Computed values

Formula	Symmetry	Case	Method	Remark	Formation energy [eV]
Y2Pt8P	Cm	neutral Pt vacancy (site 4 of 5), 33-atom cell, from the pure elements	PBEsol	-	1.97
Cs2UO2Cl4	C2/m	neutral Cl vacancy, 36-atom cell, from the pure elements	HSE06	doubtful: it includes the strain energy of another functional's geometry	2.63
tetragonal Co5Pd3	I4/mmm	neutral Co-on-Pd antisite (next to 10 Co and 2 Pd), Pd-rich case, periodic cell with 32 atoms	optB86b-vdW	doubtful: it includes the strain energy of another functional's geometry	-0.24
monoclinic SnGe7	Pm	neutral Ge vacancy (site 9 of 14), Ge-rich case, periodic cell with 32 atoms	LDA	doubtful: it includes the strain energy of another functional's geometry	2.00
monoclinic Mo3ReS5Se3	Cm	neutral S vacancy (site 5 of 5), 24-atom supercell, referenced to the pure elements	r2SCAN	doubtful: it includes the strain energy of another functional's geometry	3.08
ikunolite (Bi4S3)	-	neutral Bi vacancy (6-fold site), Bi-rich case, periodic cell with 28 atoms	rVV10	-	1.16
monoclinic Ga3Al3P4As2	Pm	neutral Ga vacancy (next to 4 P), 24-atom supercell, referenced to the pure elements	LDA	doubtful: it includes the strain energy of another functional's geometry	4.39
rhombohedral Sc4NiCu2Ga	R-3m	neutral Ni-on-Ga antisite, 32-atom supercell, referenced to the pure elements	LDA	doubtful: it includes the strain energy of another functional's geometry	0.77
orthorhombic Sc3As2	Pnma	neutral As vacancy (7-fold site), As-rich case, periodic cell with 40 atoms	PBEsol	-	4.13
Ti2MoAl5	P4/mmm	neutral Mo vacancy, 32-atom cell, from the pure elements	PET-OMat-S (machine-learned potential)	-	0.40
monoclinic In5P3Sb2	C2	neutral P vacancy (site 2 of 2), 40-atom supercell, referenced to the pure elements	AM05	doubtful: it includes the strain energy of another functional's geometry	1.83
triclinic Cs2GeSe4	P-1	neutral Cs vacancy (site 2 of 2), 28-atom supercell, referenced to the pure elements	r²SCAN+D3(BJ)	doubtful: it includes the strain energy of another functional's geometry	4.15
trigonal Zn2SeTe	P3m1	neutral Zn vacancy (site 6 of 8), 48-atom supercell, referenced to the pure elements	r²SCAN+D3(BJ)-ATM	doubtful: it includes the strain energy of another functional's geometry	2.31
monoclinic YCo2Zn10	C2/m	neutral Zn-on-Co antisite, 26-atom supercell, referenced to the pure elements	HSE06	doubtful: it includes the strain energy of another functional's geometry	0.24
tetragonal SrCo2Ga2	I4/mmm	neutral Co vacancy, 25-atom supercell, referenced to the pure elements	PBEsol	-	0.37
tetragonal Rh3Ni5	I-4m2	neutral Ni vacancy (next to 6 Ni and 6 Rh), Rh-rich case, periodic cell with 32 atoms	PET-OMat-S (machine-learned potential)	-	1.53
tetragonal Ba2MgAu4Zn3	P-4m2	neutral Ba vacancy, 30-atom supercell, referenced to the pure elements	HSE06	doubtful: it includes the strain energy of another functional's geometry	2.79
rhombohedral Mg2Zn5STe6	R3m	neutral Mg vacancy (next to 1 S and 3 Te), 42-atom supercell, referenced to the pure elements	PET-OMAD-S (machine-learned potential)	-	3.20
trigonal In3Ga5Se6S2	P3m1	neutral Li interstitial, 48-atom supercell, referenced to the pure elements	PET-OMAD-S+D3(BJ) (machine-learned potential)	-	-1.19
orthorhombic Pb3SnSSe3	Amm2	neutral S-on-Sn antisite, 32-atom supercell, referenced to the pure elements	optB86b-vdW	doubtful: it includes the strain energy of another functional's geometry	2.20
orthorhombic RbKAuP	Ama2	neutral H interstitial, 32-atom supercell, referenced to the pure elements	PBEsol+D3(BJ)	doubtful: it includes the strain energy of another functional's geometry	0.74
PtAu2	I4/mmm	neutral Au interstitial, 27-atom cell, Pt-rich	PET-MAD-S 1.6 (machine-learned potential)	-	5.20
orthorhombic Cu6InSi	Pmm2	neutral Si-on-Cu antisite (site 4 of 4), 32-atom supercell, referenced to the pure elements	GAM	doubtful: it includes the strain energy of another functional's geometry	0.34
trigonal ZrPtS3Se	P3m1	neutral Pt vacancy, 24-atom supercell, referenced to the pure elements	r²SCAN+D3(BJ)	-	3.82
Pb2CdSn3S6	P-1	neutral Sn interstitial, 36-atom cell, from the pure elements	PBEsol	-	2.50
tetragonal Sr2Pd5P2	P4/mmm	neutral B interstitial, 36-atom supercell, referenced to the pure elements	PBEsol	-	0.62
V2Rh9Al	P4/mmm	neutral V vacancy, 48-atom cell, from the pure elements	PBEsol	doubtful	3.94
triclinic SnGe13	P1	neutral Sn self-interstitial, Sn-rich case, periodic cell with 28 atoms	HSE06	doubtful: it includes the strain energy of another functional's geometry	4.28
MgZn2O3	Pmn21	neutral Zn-on-Mg antisite, 48-atom cell, from the pure elements	SevenNet-l3i5 (machine-learned potential)	-	2.32
tetragonal Pu2Ni2In	P4/mbm	neutral Pu-on-In antisite, 30-atom supercell, referenced to the pure elements	LDA	not the ground state; doubtful: it includes the strain energy of another functional's geometry	0.76
tetragonal Zr4FeCu3	P4/mmm	neutral Cu vacancy (site 1 of 2), 32-atom supercell, referenced to the pure elements	SevenNet-l3i5 (machine-learned potential)	-	1.15
tetragonal HfCoAl5	P4/mmm	neutral Al-on-Hf antisite, 28-atom supercell, referenced to the pure elements	WC	doubtful: it includes the strain energy of another functional's geometry	2.18